DFT-r2SCAN run on orthorhombic V3Mn2Al3 (Immm, No. 71) finished: 400–700 nm absorption cross section per volume of a sphere in water in the small-particle limit = 12 μm²/μm³, 700–1350 nm absorption cross section per volume of a sphere in water in the small-particle limit = 5.4 μm²/μm³
DFT-r2SCAN run on monoclinic MnPt3Ga2 (C2/m, No. 12) finished: volume per atom = 14.7 Å³/atom
DFT-r2SCAN run on monoclinic MgGeN2 (Cm, No. 8) finished: d_NN(Ge–N) = 1.78 Å, d_NN(Mg–N) = 2.00 Å
r2SCAN+rVV10 shifted to the HSE06 gap run on trigonal W3Te2Se4 (P3m1, No. 156) finished: calculated energy difference ΔE (absorption onset minus band gap) = 0.55 eV, direct optical absorption onset E_onset at 10 μm⁻¹ = 1.78 eV, coefficient of direct absorption for 589 nm light = 16 per μm, photovoltaic efficiency limit of a 0.5 μm film from direct optical transitions = 18.5 %
r2SCAN+rVV10 run on triclinic C14H7NaO8 (P-1, No. 2) finished: bulk modulus K = 23 GPa
r2SCAN+rVV10 run on rhombohedral TlCeS2 (R-3m, No. 166) finished: magnetic polarization J = 0.10 T
DFT-r2SCAN run on orthorhombic CaMg2MoN4 (Pmn21, No. 31) finished: density-of-states mass of conduction electrons = 6.0 m₀, conduction band effective density of states N_c at 300 K = 3.7e+20 cm^-3, energy distance from the lowest conduction band to the next = 0.00 eV, hole effective mass = 3.6 m₀, hole density-of-states effective mass = 5.7 m₀, effective density of states in the valence band at 300 K = 3.4e+20 cm^-3
DFT-r2SCAN run on hexagonal Sc4C2SbS (P-6m2, No. 187) finished: number of 3d electrons per scandium atom in filled states = 1.7, band center ε_3d − E_F of occupied Sc states = -2.85 eV, number of 2p electrons per carbon atom in filled states = 3.5, band center ε_2p − E_F of occupied C states = -2.11 eV, number of 5s electrons per antimony atom in filled states = 1.7, band center ε_5s − E_F of occupied Sb states = -9.62 eV